DFT results

When a neutral manganese vacancy defect (v_Mn) in Al2Ir3Mn (P4/mmm, #123) (24-atom simulation cell, with respect to the elemental phases) is calculated with TM (remark: doubtful: it includes the strain energy of another functional's geometry), the formation energy is 2.56 eV.

We ran LDA on a tin atom occupying a silicon lattice site (Sn_Si) (6-fold site) in Ni6Si4Zr (P-6m2, #187) (on 1 of 12 sublattice sites) and found that its DOS within ~0.4 eV of EF is 0.515 states/eV per atom.

When Br substituting for P in chalcopyrite CdGeP2 (I-42d) (1 in 16) is calculated with r²SCAN, the substitution energy is 0.78 eV.

We ran GGA-PBEsol on Al4As4GaSb (C2, #5) and found that its volume is 24.0 Å^3/atom.

We ran MACE-MPA-0 (machine-learned potential) on a lutetium atom occupying a strontium lattice site (Lu_Sr) in distrontium stannate (P42/ncm, #138) (on 1 of 8 sublattice sites) and found that its substitution energy is -1.35 eV.

We ran GGA-PBEsol on the NbPd (101) surface (P4/mmm, #123) (11.5 Å thick film) and found that its DOS within ~0.2 eV of EF is 1.040 states/eV per atom.

We ran PBEsol+U on a phosphorus atom occupying an oxygen lattice site (P_O) (5-fold site) in orthorhombic perovskite calcium titanium trioxide (on 1 of 24 sublattice sites) and found that its net magnetic moment of the simulation cell (spin only) is 1 Bohr magnetons and its maximum local spin moment is 0.613 Bohr magnetons.

We ran HSE on the yttrium orthoscandate (10-11) surface (R-3, #148) (9.1 Å thick film) and found that its surface energy γ is 1.74 J m⁻².